DFT results

compound & space group & functional & result \\
\hline
Nb6PtAl & Pm-3 & r2SCAN & compression modulus 192 GPa \\
KNbO$_{2}$F$_{2}$(010) slab & Pbcm & r2SCAN & surface energy 0.3 J/m² \\